compound	system	method	remark	ionization potential [eV]
Sb1 Sc1 Te3	two-dimensional structure, bilayer, 0° twist, Te atop Sb	r²SCAN+D3(BJ)	doubtful	3.51